* the reaction CH3N(C)CH3* → CH3N(C)CH2* + H* on Ru(0001): RPBE//rev-vdW-DF2 intrinsic activation energy of the surface step, from the adsorbed reactant 1.02 eV
* BH2N(CH3)2* → BHN(CH3)2* + H* on Mo(111): optB88-vdW//rev-vdW-DF2 (remark: the same calculation in rev-vdW-DF2 missed its lab check) intrinsic activation energy of the surface step, from the adsorbed reactant 0.16 eV, apparent activation energy relative to the gas-phase reactant -1.62 eV